pristine (0001) facet of α-phase Al<sub>2</sub>O<sub>3</sub>, surface Al atom (bonded to 3 O, and to N of the adsorbate; 0.5 Å above the adsorbate-free surface's top heavy atom) beside reacted Ta(NMe2)5 (split into C8H24N4Ta (on Al and O) and C2H6N (on Al)), coverage 0.73 per nm²; HSE06 ΔSCF on r2SCAN+rVV10 geometries (remark: its lab check passed, but had no case like this; its calibration, in a metal, may not carry over; other products may be lower); core-level Al 2p3/2 binding energy (from the vacuum level of the adsorbate-free surface, calibrated to one measured line): 77.24 eV